{"formula": "Mo adatom on Pt(100)", "xc": "transition-state theory on PBEsol with r²SCAN+rVV10's prefactor", "remark": "the same calculation in r2SCAN+rVV10 missed its lab check on barriers; the adatom is metastable, as it's lower once it enters or rearranges the surface", "hopping rate per path in the easiest direction at 25 °C [s⁻¹]": 6.3e-19, "hopping rate per path in the easiest direction at 100 °C [s⁻¹]": 1e-12, "hopping rate per path in the easiest direction at 250 °C [s⁻¹]": 1.2e-05, "hopping rate per path in the easiest direction at 400 °C [s⁻¹]": 0.11}
{"formula": "gas-phase reaction ZnMe(CH2SiMe3) → ZnMe + CH2SiMe3", "xc": "ωB97M-V//PBE0-D3(BJ)", "remark": "this method missed its lab check", "BDE_298 [kJ mol⁻¹]": 312.5, "reaction Gibbs energy, ΔrG, at T = 298 K and p = 1 bar [kJ mol⁻¹]": 262, "reaction Gibbs energy, ΔrG, at T = 500 K and p = 1 bar [kJ mol⁻¹]": 225, "reaction Gibbs energy, ΔrG, at T = 700 K and p = 1 bar [kJ mol⁻¹]": 188}
{"formula": "H-occupied O vacancy in amorphous In-Ga oxide with In:Ga = 1:1", "case": "charge +1, with H bonded to In at 1.76 Å, In at 1.99 Å, and 2.53 Å from the nearest O", "xc": "r²SCAN", "remark": "a learned potential made the glass; this method's wavenumbers just missed their lab check", "highest harmonic wavenumber of H [cm-1]": 1748, "Bader charge of the hydrogen atom [e]": -0.40}
{"formula": "zinc-blende SiGe", "sg": "F-43m", "case": "B-on-Ge substitution paired with H in an interstitial position, an ordered alloy, in its lowest form at each charge", "xc": "HSE", "remark": "the pair may not be bound; not checked against measurements", "transition level (0/2-) above Ev [eV]": 0.96, "dε(0/-2)/dP, referenced to the VBM [meV/GPa]": -30, "rate of change with pressure of EC − ET for the (0/-2) level [meV/GPa]": 13}